First-principles data

When CoNiAl$_{2}$ (Pmc2$_{1}$) is calculated with PBEsol, the E$_{f}$ is -0.47 eV atom⁻¹.

We ran PET-OMAD-S+D3(BJ) (machine-learned potential) on lithium tetraiodoaluminate (LiAlI$_{4}$) (I-4) and found that its E$_{f}$ is -1.15 eV atom⁻¹.

When CaMg2Pd3 (P4/mmm) is calculated with MACE-MPA-0 (machine-learned potential), the E$_{f}$ is -0.69 eV atom⁻¹.

We ran MACE-MPA-0 (machine-learned potential) on Ti$_{5}$Sn (Cmmm) and found that its E$_{f}$ is -0.19 eV atom⁻¹.

When In$_{3}$Al$_{2}$P$_{4}$N (R3m) is calculated with PBEsol, the E$_{f}$ is -0.23 eV atom⁻¹.

We ran PET-MAD-S 1.6 (machine-learned potential) on Sc$_{2}$GeSe$_{4}$ (Fd-3m) and found that its E$_{f}$ is -1.40 eV atom⁻¹.

When Al$_{2}$S$_{2}$Se (Immm) is calculated with rev-vdW-DF2, the E$_{f}$ is -1.01 eV atom⁻¹.

We ran HSE06 on Ag$_{2}$Au$_{2}$Al (C2/m) and found that its E$_{f}$ is -0.17 eV atom⁻¹.

We ran HSE06 on CoNiCu$_{10}$ (C2/m) and found that its E$_{f}$ is 0.02 eV atom⁻¹.

We ran PBEsol on ScZn$_{2}$GaAl (Imm2) and found that its E$_{f}$ is -0.33 eV atom⁻¹.

When V4ZnAlC2 (P-6m2) is calculated with WC (remark: doubtful: it includes the strain energy of another functional's geometry), the E$_{f}$ is -0.51 eV atom⁻¹.

When Hg3STe2 (Imm2) is calculated with r2SCAN, the E$_{f}$ is -0.19 eV atom⁻¹.

We ran r2SCAN+D3(BJ) on CaLa$_{2}$SnO$_{6}$ (R3) (remark: doubtful: it includes the strain energy of another functional's geometry) and found that its E$_{f}$ is -3.14 eV atom⁻¹.

We ran LDA on AgInSn (I4mm) and found that its E$_{f}$ is 0.04 eV atom⁻¹.

When ZrSe (P63mc) is calculated with r2SCAN-L, the E$_{f}$ is -0.92 eV atom⁻¹.

We ran r2SCAN+rVV10 on ScSiTe$_{3}$ (P-31m) and found that its E$_{f}$ is -0.81 eV atom⁻¹.

When Ti$_{2}$NbTa$_{3}$N$_{6}$ (R3) is calculated with PET-OMat-S (machine-learned potential), the E$_{f}$ is -1.13 eV atom⁻¹.

We ran LDA on Tl2AgIrCl6 (P-3m1, trigonal) (remark: doubtful: it includes the strain energy of another functional's geometry) and found that its E$_{f}$ is -0.77 eV atom⁻¹.

When Zn$_{3}$Al (Imm2) is calculated with HSE06, the E$_{f}$ is 0.06 eV atom⁻¹.

We ran LDA on CsFeF$_{6}$ (R-3m) and found that its E$_{f}$ is -2.34 eV atom⁻¹.

We ran LDA on AuGa$_{7}$ (Fm-3m) and found that its E$_{f}$ is -0.02 eV atom⁻¹.

When Na$_{2}$CoSnI$_{6}$ (R3) is calculated with PBEsol, the E$_{f}$ is -0.77 eV atom⁻¹.

When HfTi$_{2}$GeC$_{4}$ (P3m1) is calculated with r2SCAN, the E$_{f}$ is -0.22 eV atom⁻¹.

When Hf$_{2}$InAl (I-4m2) is calculated with SCAN, the E$_{f}$ is -0.31 eV atom⁻¹.

We ran LDA on BaRuFeSe$_{6}$ (P312) and found that its E$_{f}$ is -0.50 eV atom⁻¹.

When LaYPtZn (Amm2) is calculated with r2SCAN, the E$_{f}$ is -0.80 eV atom⁻¹.

We ran LDA on Mg$_{2}$STe (P3m1) (remark: doubtful: it includes the strain energy of another functional's geometry) and found that its E$_{f}$ is -1.12 eV atom⁻¹.

When Sr$_{4}$ZnCdP$_{2}$As$_{2}$ (Pm) is calculated with r2SCAN, the E$_{f}$ is -1.05 eV atom⁻¹.

We ran PBEsol on CsAgTe (P-6m2) and found that its E$_{f}$ is -0.63 eV atom⁻¹.

When Hf$_{2}$TiTaN (P4/mmm) is calculated with PBEsol, the E$_{f}$ is -0.76 eV atom⁻¹.

We ran HSE06 on Ta$_{3}$Pd (Cmmm) and found that its E$_{f}$ is -0.20 eV atom⁻¹.

We ran r2SCAN on Mg$_{2}$Cd$_{5}$Te$_{7}$ (R3m) and found that its E$_{f}$ is -0.71 eV atom⁻¹.